First-principles data

Tl3LaSb2Te6 [C2/m] by r²SCAN+rVV10 -> lanthanum electric field gradient (Vzz) 3.31 ×10²¹ V/m², lanthanum electric field gradient (EFG) asymmetry parameter 0.54, unsigned quadrupole coupling constant (QCC) of La 16.5 MHz, La NQR frequency ν_NQR (highest line) 3.43 MHz, antimony electric field gradient (Vzz) -3.01 ×10²¹ V/m², antimony electric field gradient (EFG) asymmetry parameter 0.28
monoclinic Cs6Cd2O5 [No. 8] by r²SCAN+rVV10 shifted to the HSE06 gap -> refractive index n (λ → ∞) 1.90, optical dielectric constant 3.60, n(589 nm) 1.98, birefringence Δn at long wavelengths 0.101, birefringence (λ = 589 nm) 0.149, Abbe number 12